compound & symmetry & method & result \\
\hline
monoclinic VPd$_6$Au$_3$ & P2$_1$/m & r²SCAN & calculated energy gap 0.0 eV \\
HfTeS4 & P2/m & r²SCAN+rVV10 & m$_e$* 0.38 mₑ \\
orthorhombic Y$_2$MgCo$_2$ & Cmmm & r²SCAN & minimum Co–Co interatomic distance 2.22 Å; first-neighbor distance r(Y–Co) 2.90 Å; first-neighbor distance r(Mg–Co) 3.01 Å \\
triclinic V$_5$W$_3$O$_{20}$ & P-1 & r²SCAN+U & effective mass of holes at 3° to the a-axis 2.4 mₑ; hole mass m$_h$ at 3° off the b-axis 8.3 mₑ; hole effective mass at 4° from the normal to the ab plane 12 mₑ \\
orthorhombic VZn$_5$ & Cmmm & r²SCAN & elastic modulus c$_{11}$ 166 GPa; elastic modulus c$_{12}$ 93.6 GPa; elastic modulus c$_{13}$ 44.4 GPa; elastic modulus c$_{22}$ 129 GPa; elastic modulus c$_{23}$ 77.2 GPa; elastic modulus c$_{33}$ 174 GPa \\
CaIr2O6 & Pnma & HSE & calculated E$_g$ (direct) 0.91 eV \\
monoclinic C$_{12}$H$_9$ClN$_4$O$_6$ & P2$_1$ & HSE & calculated energy gap 2.9 eV \\
YThPd2 & Amm2 & r²SCAN & volume 23 Å³ per atom \\
orthorhombic Ce$_3$PuO$_8$ & Cmmm & r²SCAN+U & ΔE$_f$ -3.7 eV per atom \\
trigonal KBaMoF$_6$ & P-31c & HSE & calculated E$_g$ (direct) 4.38 eV \\
orthorhombic YSc$_2$Cu$_2$ & Cmcm & r²SCAN & mass per unit volume 5.08 g/cm^3 \\
Mg3RhPt2 & P4/mmm & r²SCAN & occupation n_4d per Rh atom 8.9; occupied Rh 4d band center relative to the Fermi level -1.84 eV; occupation n_5d per Pt atom 9.4; occupied Pt 5d band center relative to the Fermi level -3.30 eV \\